{"compound": "TiSc₅N₆", "space_group": "P-3m1", "method": "DFT-LDA", "near-Fermi-level density of states (DOS, window half-width ≈ 0.4 eV) [states/eV per atom]": 0.143}
{"compound": "WHf3Se2Te6", "space_group": "P3m1", "method": "rev-vdW-DF2", "near-Fermi-level density of states (DOS, window half-width ≈ 0.4 eV) [states/eV per atom]": 0.408}
{"compound": "ScBAs₂", "space_group": "Cm", "method": "r²SCAN+D3(BJ)+SOC", "near-Fermi-level density of states (DOS, window half-width ≈ 0.4 eV) [states/eV per atom]": 0.221}
{"compound": "SrFeCO2", "space_group": "P4/mmm", "system": "no spin", "method": "DFT (PBEsol)", "near-Fermi-level density of states (DOS, window half-width ≈ 0.4 eV) [states/eV per atom]": 0.861}
{"compound": "Ti₃WSe₅TeS₂", "space_group": "P3m1", "method": "DFT-LDA", "near-Fermi-level density of states (DOS, window half-width ≈ 0.4 eV) [states/eV per atom]": 0.449}
{"compound": "tetragonal Mn₂Sb", "system": "biaxially strained by -1.6% in the (001) plane", "method": "DFT-LDA", "near-Fermi-level density of states (DOS, window half-width ≈ 0.4 eV) [states/eV per atom]": 0.928, "max. atomic spin moment ms [μB]": 2.937, "observed": "unstrained Mn2Sb (Cu2Sb type, P4/nmm): ordered moment = 3.9 μB (for Mn, Mn2 site, antiparallel to Mn1)"}
{"compound": "NbW3Se4Te4", "space_group": "Pm", "system": "+1.5% shear strain between [010] and [100]", "method": "DFT-LDA", "remark": "doubtful", "near-Fermi-level density of states (DOS, window half-width ≈ 0.4 eV) [states/eV per atom]": 0.312}
{"compound": "CuAu₂Ge₃", "space_group": "P-3m1", "system": "biaxially strained by -0.75% in the (0001) plane", "method": "DFT (PBE)", "near-Fermi-level density of states (DOS, window half-width ≈ 0.4 eV) [states/eV per atom]": 0.362, "strain energy per atom [meV/atom]": 0.980, "mean in-plane normal stress in the tension-positive convention [GPa]": -1.024}